Computed values

compound  space group  functional  remark  result  measured
PtGeS  Pca2<sub>1</sub>, no. 29  r2SCAN meta-GGA  -  shear modulus of elasticity 86.4 GPa; Young's modulus 217 GPa; Poisson's ratio ν 0.25; D<sub>calc</sub> 9.70 g/cc; K 147 GPa; universal anisotropic index 0.30  -
AuKBr<sub>4</sub>  P2<sub>1</sub>/c, no. 14  r2SCAN+rVV10 shifted to the HSE06 gap  -  zero-frequency electronic refractive index 2.20; electronic dielectric constant 4.85; 589 nm refractive index 2.61; birefringence Δn at long wavelengths 0.374; birefringence value (Δn) at λ = 589 nm 0.530; direct absorption onset at α = 1 μm⁻¹ 2.15 eV  refractive index 2.24 (at 589 nm, greatest principal value)
Co<sub>2</sub>MnW  P4/mmm, no. 123  r2SCAN meta-GGA  -  orbital-resolved DOS at E<sub>F</sub> for W 5d (eV⁻¹ per W atom) 1.30; orbital-resolved DOS at E<sub>F</sub> for Mn 3d (eV⁻¹ per Mn atom) 0.35; orbital-resolved DOS at E<sub>F</sub> for Co 3d (eV⁻¹ per Co atom) 0.31  -
Al<sub>2</sub>HfSc<sub>9</sub>  P4/mmm, no. 123  r2SCAN meta-GGA  metallic, and in good metals electrons carry most of the heat  K/μ 1.71; compressional wave velocity 5.45 km s⁻¹; transverse sound velocity 3.13 km s⁻¹; average sound velocity 3.47 km s⁻¹; Debye characteristic temperature 366 K; minimal lattice thermal conductivity (k<sub>min</sub>) 0.82 W m-1 K-1  -
KAgNi2F6  P4/mmm  r2SCAN+U  -  energy above the convex hull 14 meV atom⁻¹; D<sub>calc</sub> 4.99 g/cc  -
Al<sub>3</sub>In<sub>2</sub>RhLa<sub>3</sub>  P-62m, no. 189  r2SCAN meta-GGA  -  interband contribution to ε<sub>2</sub> at 0.5 eV 51; interband contribution to ε<sub>2</sub> at 0.75 eV 34; interband contribution to ε<sub>2</sub> at 1 eV 27; interband contribution to ε<sub>2</sub> at 1.25 eV 33; interband contribution to ε<sub>2</sub> at 1.5 eV 23; interband contribution to ε<sub>2</sub> at 2 eV 20  -
Sc<sub>6</sub>SiS<sub>5</sub>  C2/m, no. 12  r2SCAN meta-GGA  -  elastic modulus c<sub>11</sub> 176 GPa; elastic modulus c<sub>12</sub> 51.4 GPa; elastic modulus c<sub>13</sub> 66.1 GPa; elastic modulus c<sub>22</sub> 175 GPa; elastic modulus c<sub>23</sub> 68.6 GPa; elastic modulus c<sub>33</sub> 157 GPa  -
TiMg<sub>14</sub>Ca  P-6m2, no. 187  r2SCAN meta-GGA  -  shear modulus of elasticity 15.6 GPa; Young's modulus 41.2 GPa; Poisson's ratio ν 0.32; D<sub>calc</sub> 1.91 g/cc; K 38.7 GPa; universal anisotropic index 2.1  -